According to PBEsol, B2 MgSc (space group Pm-3m) has a cell volume per atom of 22.6 A^3/atom.

According to PET-OMat-S (machine-learned potential), Ru5Rh2 (space group C2/m) has a cell volume per atom of 13.9 A^3/atom.

According to PBEsol, TiWTe8 (space group P422) has a cell volume per atom of 27.8 A^3/atom.

At the PET-OMat-S (machine-learned potential) level, Bi3Ni3S8 (space group R-3m) shows a cell volume per atom of 21.1 A^3/atom.